Computed values

At the r2SCAN level, La₃Mg₃AuTl₂ (P-62m, hexagonal) shows a La 5d projected DOS at the Fermi level (states/eV per La atom) of 1.37, a La 4f projected DOS at the Fermi level (states/eV per La atom) of 0.10, an Au 5d projected DOS at the Fermi level (states/eV per Au atom) of 0.050, a Tl 6s projected DOS at the Fermi level (states/eV per Tl atom) of 0.015 and a Tl 6p projected DOS at the Fermi level (states/eV per Tl atom) of 1.04. According to r2SCAN, Sr₂Pd₃GaSn₄ (P-4m2, tetragonal) has a Sr 4d projected DOS at the Fermi level (states/eV per Sr atom) of 0.35, a Pd 4d projected DOS at the Fermi level (states/eV per Pd atom) of 0.23, a Ga 4s projected DOS at the Fermi level (states/eV per Ga atom) of 0.066, a Ga 4p projected DOS at the Fermi level (states/eV per Ga atom) of 0.20, a Sn 5s projected DOS at the Fermi level (states/eV per Sn atom) of 0.057 and a Sn 5p projected DOS at the Fermi level (states/eV per Sn atom) of 0.44. According to r2SCAN, Fe₃CoB₄ (Pm, monoclinic) has a Fe 3d projected DOS at the Fermi level (states/eV per Fe atom) of 0.67, a Co 3d projected DOS at the Fermi level (states/eV per Co atom) of 0.73 and a B 2p projected DOS at the Fermi level (states/eV per B atom) of 0.11. At the r2SCAN level, YNiAl₂ (Cmcm, orthorhombic) shows an Y 4d projected DOS at the Fermi level (states/eV per Y atom) of 0.60, a Ni 3d projected DOS at the Fermi level (states/eV per Ni atom) of 0.25 and an Al 3p projected DOS at the Fermi level (states/eV per Al atom) of 0.26. At the r2SCAN level, La₂CoSi (P2₁/m, monoclinic) shows a La 5d projected DOS at the Fermi level (states/eV per La atom) of 0.80, a La 4f projected DOS at the Fermi level (states/eV per La atom) of 0.074, a Co 3d projected DOS at the Fermi level (states/eV per Co atom) of 0.60 and a Si 3p projected DOS at the Fermi level (states/eV per Si atom) of 0.43. According to r2SCAN+rVV10, La₃SiSb (Cmmm, orthorhombic) has a La 5d projected DOS at the Fermi level (states/eV per La atom) of 0.58, a La 4f projected DOS at the Fermi level (states/eV per La atom) of 0.044, a Si 3p projected DOS at the Fermi level (states/eV per Si atom) of 0.12, a Sb 5s projected DOS at the Fermi level (states/eV per Sb atom) of 0.004 and a Sb 5p projected DOS at the Fermi level (states/eV per Sb atom) of 0.049. At the r2SCAN level, Au₂AgAl (I4/mmm, tetragonal) shows an Au 5d projected DOS at the Fermi level (states/eV per Au atom) of 0.075, an Ag 4d projected DOS at the Fermi level (states/eV per Ag atom) of 0.055 and an Al 3p projected DOS at the Fermi level (states/eV per Al atom) of 0.37. At the r2SCAN level, Ti₆VBi₂ (P-62m, hexagonal) shows a Ti 3d projected DOS at the Fermi level (states/eV per Ti atom) of 1.00, a V 3d projected DOS at the Fermi level (states/eV per V atom) of 0.66, a Bi 6s projected DOS at the Fermi level (states/eV per Bi atom) of 0.006 and a Bi 6p projected DOS at the Fermi level (states/eV per Bi atom) of 0.12. At the r2SCAN level, LaRhPt4 (Cmmm) shows a La 5d projected DOS at the Fermi level (states/eV per La atom) of 0.14, a La 4f projected DOS at the Fermi level (states/eV per La atom) of 0.052, a Rh 4d projected DOS at the Fermi level (states/eV per Rh atom) of 0.82 and a Pt 5d projected DOS at the Fermi level (states/eV per Pt atom) of 0.45. According to r2SCAN, Sc₃Au (Immm, orthorhombic) has a Sc 3d projected DOS at the Fermi level (states/eV per Sc atom) of 0.74 and an Au 5d projected DOS at the Fermi level (states/eV per Au atom) of 0.077. According to r2SCAN, BaZn₄ (I4/mmm, tetragonal) has a Ba 5d projected DOS at the Fermi level (states/eV per Ba atom) of 1.10 and a Zn 3d projected DOS at the Fermi level (states/eV per Zn atom) of 0.006. According to r2SCAN, Mg₂Zr (I4/mmm, tetragonal) has a Zr 4d projected DOS at the Fermi level (states/eV per Zr atom) of 0.71. At the r2SCAN level, Pd4Ga3Si (R3) shows a Pd 4d projected DOS at the Fermi level (states/eV per Pd atom) of 0.14, a Ga 4s projected DOS at the Fermi level (states/eV per Ga atom) of 0.069, a Ga 4p projected DOS at the Fermi level (states/eV per Ga atom) of 0.15 and a Si 3p projected DOS at the Fermi level (states/eV per Si atom) of 0.17. At the r2SCAN level, Pd₂Pt₂Cu (Immm, orthorhombic) shows a Pd 4d projected DOS at the Fermi level (states/eV per Pd atom) of 1.36, a Pt 5d projected DOS at the Fermi level (states/eV per Pt atom) of 1.35 and a Cu 3d projected DOS at the Fermi level (states/eV per Cu atom) of 0.45. At the r2SCAN+U level, SrAg₃Mn₄O₁₂ (Im-3, cubic) shows an Ag 4d projected DOS at the Fermi level (states/eV per Ag atom) of 0.25, a Sr 4d projected DOS at the Fermi level (states/eV per Sr atom) of 0.018, a Mn 3d projected DOS at the Fermi level (states/eV per Mn atom) of 0.29 and an O 2p projected DOS at the Fermi level (states/eV per O atom) of 0.14. According to r2SCAN+rVV10, LaY₄Se₆ (Cmcm, orthorhombic) has a La 5d projected DOS at the Fermi level (states/eV per La atom) of 0.25, a La 4f projected DOS at the Fermi level (states/eV per La atom) of 0.12, an Y 4d projected DOS at the Fermi level (states/eV per Y atom) of 0.68 and a Se 4p projected DOS at the Fermi level (states/eV per Se atom) of 0.056. According to r2SCAN, ScMgRh (Pnma, orthorhombic) has a Sc 3d projected DOS at the Fermi level (states/eV per Sc atom) of 0.73 and a Rh 4d projected DOS at the Fermi level (states/eV per Rh atom) of 0.25. According to r2SCAN, Ca₃Cu₃Ga₈ (Immm, orthorhombic) has a Ca 3d projected DOS at the Fermi level (states/eV per Ca atom) of 0.27, a Cu 3d projected DOS at the Fermi level (states/eV per Cu atom) of 0.074, a Ga 4s projected DOS at the Fermi level (states/eV per Ga atom) of 0.037 and a Ga 4p projected DOS at the Fermi level (states/eV per Ga atom) of 0.23. According to r2SCAN, LaGaSi (Pmma, orthorhombic) has a La 5d projected DOS at the Fermi level (states/eV per La atom) of 0.33, a La 4f projected DOS at the Fermi level (states/eV per La atom) of 0.065, a Ga 4s projected DOS at the Fermi level (states/eV per Ga atom) of 0.012, a Ga 4p projected DOS at the Fermi level (states/eV per Ga atom) of 0.089 and a Si 3p projected DOS at the Fermi level (states/eV per Si atom) of 0.14. At the r2SCAN level, Y3Au2Zn (P4/mmm) shows an Y 4d projected DOS at the Fermi level (states/eV per Y atom) of 0.72, an Au 5d projected DOS at the Fermi level (states/eV per Au atom) of 0.071 and a Zn 3d projected DOS at the Fermi level (states/eV per Zn atom) of 0.013. According to r2SCAN, Ba₆Ru₂ON₆ (R-3, rhombohedral) has a Ba 5d projected DOS at the Fermi level (states/eV per Ba atom) of 0.12, a Ru 4d projected DOS at the Fermi level (states/eV per Ru atom) of 0.94, an O 2p projected DOS at the Fermi level (states/eV per O atom) of 0.028 and a N 2p projected DOS at the Fermi level (states/eV per N atom) of 0.33. At the r2SCAN level, TbCo₂In (Pmma, orthorhombic) shows a Tb 5d projected DOS at the Fermi level (states/eV per Tb atom) of 0.59, a Co 3d projected DOS at the Fermi level (states/eV per Co atom) of 0.63, an In 5s projected DOS at the Fermi level (states/eV per In atom) of 0.022 and an In 5p projected DOS at the Fermi level (states/eV per In atom) of 0.24. At the r2SCAN level, Sr2Cu4SnAs3 (P-4m2) shows a Sr 4d projected DOS at the Fermi level (states/eV per Sr atom) of 0.18, a Cu 3d projected DOS at the Fermi level (states/eV per Cu atom) of 0.18, a Sn 5s projected DOS at the Fermi level (states/eV per Sn atom) of 0.078, a Sn 5p projected DOS at the Fermi level (states/eV per Sn atom) of 0.50, an As 4s projected DOS at the Fermi level (states/eV per As atom) of 0.028 and an As 4p projected DOS at the Fermi level (states/eV per As atom) of 0.44. According to r2SCAN, VMnGa₅ (Cmmm, orthorhombic) has a V 3d projected DOS at the Fermi level (states/eV per V atom) of 0.59, a Mn 3d projected DOS at the Fermi level (states/eV per Mn atom) of 0.37, a Ga 4s projected DOS at the Fermi level (states/eV per Ga atom) of 0.023 and a Ga 4p projected DOS at the Fermi level (states/eV per Ga atom) of 0.12.